First-principles data

Compound	Space group	Case	Theory	Remark	Result
NbVW2Si2C6	Cm	-	PET-OMAD-S (machine-learned potential)	-	bulk modulus 217 GPa
intermetallic Mg4ScRh5	P4/mmm	-	PBEsol	without LO-TO splitting	highest zone-center phonon 331 cm⁻¹
CdSnAsSb	Cc	(010) surface, 4.5 Å film	r²SCAN	-	ionization energy 5.24 eV
intermetallic Zr4Ag	I4/m	(110) surface, 5.0 Å film	TM	doubtful: it includes the strain energy of another functional's geometry	surface energy 2.33 J/m²
intermetallic SrCa3Zn2	P4/mmm	(110) surface, 10.5 Å film	r²SCAN	-	work function 2.85 eV
intermetallic Ti3Ni13	P-6m2	Co on the Ni site (Co_Ni) (next to 8 Ni and 4 Ti), 1 in 39	PBEsol	-	lattice constant a 5.002 Å; lattice constant c 8.160 Å; mean distance from the doped site to its 12 nearest neighbours 2.497 Å; change in volume per atom -0.021 %
hafnium tantalum niobium carbide (HfTa2NbC4)	R3m	(11-20) surface, 7.9 Å film	r²SCAN	-	density of states within about 0.2 eV of the Fermi level 0.313 states/eV per atom
lanthanum iridium germanide (LaIrGe)	-	(001)-oriented slab, about 10 Å thick (on the ordered crystal's own axes), with Y for the outermost La	PBEsol	-	work function 3.92 eV